According to ωB97M-V//ωB97X-D3(BJ), the gas-phase dissociation SiCl(OSiH3)⁺ → SiCl⁺ + SiH3O (remark: not checked against measurements) has an energy change on dissociation at 0 K of 3.51 eV.

According to r2SCAN+rVV10, wurtzite AlN with 8.33% Mg and 8.33% Zr on the cation sublattice ((0001) film, +1% biaxial strain, one Al40Mg4Zr4N48 SQS) (remark: not checked against measurements) has an a-axis lattice constant of 3.206 Å and a cell parameter c of 4.965 Å.

At the BEEF-vdW on rev-vdW-DF2 geometries level, an ordered monolayer of the amine C10H6F17N (R-NH2 → RNH2*, R = 1H,1H,2H,2H-perfluorodecyl) on pristine m-WO3(001) (surface density 1.84 molecules per nm², 1 in each cell) (remark: this kind of calculation missed its lab check; such changes were mostly too negative) shows a ΔΦ (vacuum level shift, no band bending) of -0.50 eV.

According to scalar-relativistic LDA, the isolated neutral Se–Te diatomic system (for the lowest-energy unrestricted determinant found) (remark: unlike r2SCAN's) has a Nα − Nβ at R = 0.35 Å of 2, a Nα − Nβ at R = 0.4 Å of 2, a Nα − Nβ at R = 0.5 Å of 2 and a Nα − Nβ at R = 0.6 Å of 2.

At the r2SCAN+rVV10 level, Mo(CO)6 adsorbate on the clean (110) surface of tungsten (molecular adsorption, coverage 0.88 nm⁻²) (remark: at best metastable, as a reacted form is lower in r2SCAN+rVV10) shows a surface preparation energy (distortion to the adsorption geometry) of 0.77 eV, an adsorbate deformation energy of 6.33 eV, an interaction term of the adsorption energy, with adsorbate and surface in their deformed geometries of -12.25 eV and an E_ads,nl (nonlocal dispersion part of the adsorption energy) of -1.08 eV.

According to r2SCAN+rVV10, a 2-atom Ti cluster on bare TiN(100) (lowest form found, unreacted with the surface) (remark: this method missed its lab check) has an energy gain per atom on clustering of isolated adatoms (positive if clustering is favorable) of 0.66 eV, a binding energy of one atom to the rest of the adsorbed cluster, relative to an isolated adatom (positive if bound) of 1.33 eV, an energy per atom relative to the bulk metal of 1.51 eV and a per-atom atomization energy of the supported cluster, to free atoms and the bare surface of 3.37 eV.

According to r2SCAN, an unsupported (100) film with a thickness of 3.93 nm, made of Cu (#225) (22 ML, T = 300 K, I ∥ [011]) (remark: not checked against measurements) has a Sharvin conductance per width GSh/W at a Fermi-level offset of -0.2 eV of 57.1 G₀/nm, a Sharvin conductance per width GSh/W at a Fermi-level offset of -0.1 eV of 58.5 G₀/nm, a Sharvin conductance per width GSh/W at a Fermi-level offset of +0.1 eV of 59.9 G₀/nm and a Sharvin conductance per width GSh/W at a Fermi-level offset of +0.2 eV of 60.5 G₀/nm.

According to PBEsol on r2SCAN+rVV10 geometries, substitutional Nb on the Li site at the 180° (11-20) domain wall of LiNbO3 (R3c) (Y-type wall, q = +4, defect at (0.25, 0.25, 0.25) in the rhombohedral cell of the paraelectric parent, 82 Å² of wall per defect) (remark: not checked against measurements; uncorrected for its images' field, which can attract the wall) has an energy barrier for the domain wall to step through the defect in the easier direction of 1.110 eV, an Ea for the wall step through the defect, harder direction of 1.121 eV, an overall energy barrier for the domain wall to pass the defect, easier direction of 1.159 eV and an overall energy barrier for the domain wall to pass the defect, harder direction of 1.227 eV.

At the r2SCAN-D4//PBE0-D3(BJ) level, the gas-phase reaction TiMe4 + H2O → TiMe3(OH) + CH4 (remark: not checked against measurements) shows a ΔH_298K for the reaction of -181.2 kJ/mol.

According to PBEsol on HSE06 geometries, an O vacancy (charge 0; 0.4 Å into the amorphous Si3N4 from the interface; nearest its centre are Si at 1.3 Å, Si at 1.4 Å and O at 2.3 Å) in a stack of SiO2 on Si3N4 (remark: atoms' shifts narrowly missed their lab check; one small model of the interface) has a defect-induced initial-state Si 2p binding-energy shift for one atom 3.2 Å from the defect center (higher-valued of 2 site types at that distance) of 0.03 eV, an initial-state Si 2p BE with the defect minus that without it, for one atom 3.3 Å from the defect center of 0.03 eV, a defect-induced Si 2p core-level binding energy shift (initial-state approximation, mean of 2 atoms at 3.5 Å from the defect centre) of -0.01 eV and an initial-state N 1s BE with the defect minus that without it, for one atom 3.5 Å from the defect center of 0.02 eV.

At the r2SCAN level, an In atom (bonded to 6 O at 2.10 to 2.21 Å) in non-crystalline InGaZnO4 formed by cooling at 270 kelvin per picosecond (no defects, quench #4) (remark: such values missed their lab check, which had only other elements; a learned potential made the glass) shows a nuclear quadrupole interaction constant C_Q(¹¹⁵In) of -147 MHz and a ηQ of 0.62.

At the r2SCAN on r2SCAN+rVV10 geometries level, an F atom (bonded to 3 Co of the surface; one of 2 alike) of reacted SF6 (split into F4S (on Co) and 2 × F (on Co)) on clean Co(0001) (adsorption density 1.19 nm⁻²) (remark: other products may be lower) shows a Bader charge on F in the ground state of -0.72 e, a Bader charge on core-ionised F, counting the hole's positive charge of -0.07 e and an increase in the adsorbate's Bader electron population with the core hole (an overestimate of the charge transfer) of 0.40.

At the HISS level, the Cl_O defect in a-In-Ga-Zn-O with a cation ratio of In:Ga:Zn = 4:2:3 (Fermi level at the conduction band edge, reference states ½Cl2 and ½O2, oxygen site with original nearest neighbors Zn (2.08 Å) and In (2.11, 2.18, 2.21 Å)) (remark: a learned potential made the glass; not checked against measurements; one site in one model) shows a defect formation energy, q = +1 of 2.75 eV and a defect formation energy, q = -1 of 4.01 eV.

At the PBEsol on rescaled r2SCAN geometries level, an added fluorine atom in amorphous TaN (in one cell, at the highest saddle of the easiest endless path, with nearby atoms Ta 2.10, Ta 2.10, Ta 2.20, Ta 2.32 Å away, without zero-point energy) (remark: not checked against measurements; an unconverged hop may be higher; for H in metallic glasses such barriers are mostly above the measured ones; a learned potential made the glass) shows a per-atom permeation barrier relative to gaseous F2 of -0.68 eV and an Ea for diffusion of 2.81 eV.

According to r2SCAN, Cu5As2 (Ibam) (r2SCAN structure, axes c < a < b) has a mean Fermi velocity vF of 6.58 ×10⁵ m/s.

At the PBEsol on rescaled r2SCAN geometries level, an unsupported (110) film with a thickness of 1.21 nm, made of AlNi (#221) (thickness: 6 atomic layers, top-side adsorbate: ordered Cl at 8.6 atoms/nm², temperature: 300 K, transport direction: [1-10]) (remark: not checked against measurements; the adsorbed atoms are so close that they probably repel and overlap) shows a Sharvin conductance per width GSh/W at a Fermi-level offset of -0.2 eV of 9.88 G₀/nm, a Sharvin conductance per width GSh/W at a Fermi-level offset of -0.1 eV of 9.66 G₀/nm, a Sharvin conductance per width GSh/W at a Fermi-level offset of +0.1 eV of 11.5 G₀/nm and a Sharvin conductance per width GSh/W at a Fermi-level offset of +0.2 eV of 11.2 G₀/nm.

At the r2SCAN+rVV10 level, initially bare wurtzite ZnO(10-10), after replacing 3.0 O per nm² by 2 F each (1.34 nm² cell) (remark: from a provisional projection) shows an average Zn-O back-bond ICOHP before surface modification (bonds that stay intact, surface Zn that receives 1 added F) of -2.12 eV and an average Zn-O back-bond ICOHP after surface modification (unbroken bonds, surface Zn with 1 added F) of -2.15 eV.

According to optB88-vdW//rev-vdW-DF2, Zn(C2H5)2F* + RuF4* → Ru(C2H5)F4* + Zn(C2H5)F* on Ru(0001) (remark: this method puts whole depositions too far uphill) has a reaction energy for separately adsorbed reactants and products of -0.42 eV.

According to PBEsol ΔSCF on HSE06 geometries, a Si atom (bonded to 1 H at 1.52 Å, 1 O at 1.72 Å and 3 Si at 2.36 to 2.43 Å; bonded to the added H; 0.5 Å into the Si from the interface) at interstitial H (charge -1; 0.1 Å into the Si from the interface) in a stack of SiO2/Si(110) (remark: atoms' shifts narrowly missed their lab check; one small model of the interface; the frozen core made Si's shifts 12% too large in test molecules) has a defect-induced shift in the Si 2p binding energy of the same atom of -0.84 eV, an initial-state Si 2p binding energy shift relative to the same atom in the defect-free structure of -0.86 eV and a final-state term of ΔEB(Si 2p) relative to the same atom in the defect-free model of 0.02 eV.

At the HSE06 on r2SCAN geometries level, an O atom (bonded to 2 In and 1 Ga; 3.35 Å from the defect) at an O vacancy holding two H (charge 0; as two H on metals; the missing O was bonded to 1 In and 2 Ga; nearest metals Ga at 1.9 Å, In at 2.4 Å, In at 3.1 Å, Ga at 3.3 Å and Ga at 3.4 Å) in amorphous In-Ga oxide (In:Ga = 1:2) (remark: such values missed their lab check; a learned potential made the glass; includes a lasting rearrangement of the glass) shows a ¹⁷O quadrupolar coupling constant C_Q of 4.82 MHz.

At the ωB97M-V with measured sublimation enthalpies level, the reaction Mo(PhEt)2(g) + 1/4 (CH3)3CNH2(g) → Mo(s) + 11/2 CH3CCH(g) + 1/4 CH3CN(g) (PhEt: ethylbenzene) (remark: this method missed its lab check) shows a ΔH_rxn(298 K) of 8.78 eV.

At the r2SCAN+rVV10 level, the reaction N-H* + MoCl5 → N-MoCl4* + HCl (first ligand exchange) on β-Si3N4 (0001) surface with NH2 and NH densities of 6.0 and 6.0 nm⁻², respectively (A = 1.50 nm² per surface cell) (remark: other bonds change too) shows a formed Mo-N bond length in the final state (FS) of 1.72 Å.

At the rev-vdW-DF2 level, the reaction ZrCp2* → Zr(cyclo[CCHCHCHCH])(Cp)* + H* on Si-terminated ZrSi2(021) (axes c < a < b) shows a TS C···H distance (bond cleavage) of 1.89 Å, a TS imaginary mode frequency with a frozen slab (absolute value) of 391 cm^-1, a total net Bader charge of the adsorbed species in the TS geometry of -0.33 e and a zero-point energy correction to the forward activation energy of -0.16 eV.

According to HSE06-D3//r2SCAN+rVV10, CF2 on amorphous SiO2 with 4.1 OH/nm² (molecular adsorption, coverage 0.69 nm⁻²) (remark: the same calculation in r2SCAN+rVV10 missed its lab check; one small patch, and a learned potential made the glass; the surface is metastable, as it has a lower form; at best metastable, as a reacted form is lower in r2SCAN+rVV10) has a ΔE_ads (negative means binding) of -0.52 eV.

According to r2SCAN, Au_Ti substitutional defect in amorphous Ti42Si8N50 (arithmetic mean over sites) (remark: not checked against measurements; a learned potential made the glass; some hops differ from the host atom's; some hops don't start from their lowest state; other atoms move most in some hops; sites were chosen for an easy hop of the host's atom) has a ΔQ relative to Ti self-diffusion (ΔEm − Eb, vacancy mechanism, Eb > 0 for attraction) of -0.64 eV.

At the PBEsol level, ferroelectric Pca21-phase Hf0.5Zr0.5O2 with uncompensated V_O (1.56% of O sites) ((001) film, 0% biaxial strain, one Hf16Zr16O63 SQS) (remark: not checked against measurements) shows an a-axis lattice constant of 5.241 Å, a unit-cell parameter b of 5.034 Å and a cell parameter c of 5.047 Å.

According to scalar-relativistic Hartree-Fock, the isolated neutral Ne–Ba diatomic system (lowest state found, impact parameter b = 0, vs. Ecm) (remark: not checked against measurements) has an apsis of the collision at 1000 eV of 0.512 Å.

At the HSE06 on r2SCAN geometries level, a Ga atom (bonded to 5 O; to 4 O without the defect; 3.31 Å from the defect) at an O vacancy (charge +2; the missing O was bonded to 1 In, 1 Ga and 1 Zn; nearest metals Zn at 2.4 Å, In at 2.5 Å, Ga at 2.8 Å, Zn at 3.1 Å and Zn at 3.3 Å) in amorphous indium gallium zinc oxide with an atomic ratio of In:Ga:Zn = 1:3:2 (remark: such values missed their lab check; a learned potential made the glass) shows a NQCC C_Q for Ga-71 of 19.3 MHz.

At the ωB97M-V//ωB97X-D3(BJ) level, the gas-phase dissociation CuH(dmap)⁺ (rearranged) → CuH + dmap⁺ (rearranged) (dmap: 1-dimethylamino-2-propoxo) (remark: not checked against measurements) shows an energy change on dissociation at 0 K of 2.26 eV.

At the scalar-relativistic r2SCAN level, an isolated pair of neutral Mn and Zn atoms (lowest electronic state found, spin-unrestricted) shows a ⟨S²⟩ value at R = 0.6 Å of 3.76, a ⟨S²⟩ value at R = 0.7 Å of 3.76, a ⟨S²⟩ value at R = 0.8 Å of 3.76, a ⟨S²⟩ value at R = 0.9 Å of 3.75, a ⟨S²⟩ value at R = 1 Å of 0.78 and a ⟨S²⟩ value at R = 1.1 Å of 1.20.

At the PBEsol ΔSCF on r2SCAN+rVV10 geometries level, a surface Si atom (bonded to 3 Co and 2 Si, and to N of the adsorbate; 0.1 Å above the adsorbate-free surface's top heavy atom; one of 2 alike) beside intact adsorbed Zr(NEtMe)4 on clean CoSi2(111) surface with Si–Co–Si trilayer termination (adsorption density 0.91 nm⁻²) (remark: its lab check passed, but had no case like this) shows a BE(Si 2p3/2) relative to the Fermi edge with single-line experimental calibration of 99.56 eV and a Si 2p3/2 chemical shift referenced to the substrate's own Si 2p3/2 line of -0.02 eV.

According to r2SCAN+rVV10, a vacuum-separated HfO2 (111) slab containing 2 cation layers and constructed from the monoclinic structure (space group P21/c) (H2O uptake: 4 per 49 Å² per face) (remark: not checked against measurements) has an expansion (+) or contraction (−) of the 1–2 cation layer spacing relative to bulk (numbering starts at the outermost layer, both faces averaged) of 0.3 %.